Calculated properties

α-Al2O3 in R-3c, C on O's site next to Zn on Al's site, in its lowest form at each charge / HSE06 (remark: the supercell may bias an open shell's anisotropy; its two charges lie on unlike sites or axes; not checked against measurements) / CTL (+1/-1) referenced to the valence band edge, cell volume changed hydrostatically by -1.5%: 3.414 eV / CTL (+1/-1) referenced to the valence band edge, cell volume changed hydrostatically by +1.5%: 3.372 eV / ε(+1/-1) − E_VBM at -2% biaxial (001) strain: 3.273 eV / ε(+1/-1) − E_VBM at +2% biaxial (001) strain: 3.293 eV / (+1/-1) charge transition level above the VBM at -1% strain under uniaxial stress along [100], most favorable defect orientation: 3.394 eV / (+1/-1) charge transition level above the VBM at +1% strain under uniaxial stress along [100], most favorable defect orientation: 3.410 eV
wurtzite gallium nitride, Mn–vacancy defect pair (Mn_Ga–V_N), lowest formation energy configuration for each q / HSE06 (remark: not checked against measurements) / CTL (+1/0) referenced to the valence band edge, cell volume changed hydrostatically by -1.5%: 0.857 eV / CTL (+1/0) referenced to the valence band edge, cell volume changed hydrostatically by +1.5%: 0.835 eV / ε(+1/0) − E_VBM at -2% biaxial (001) strain: 0.648 eV / ε(+1/0) − E_VBM at +2% biaxial (001) strain: 0.894 eV / (+1/0) charge transition level above the VBM at -1% strain under uniaxial stress along [100], most favorable defect orientation: 0.778 eV / (+1/0) charge transition level above the VBM at +1% strain under uniaxial stress along [100], most favorable defect orientation: 0.850 eV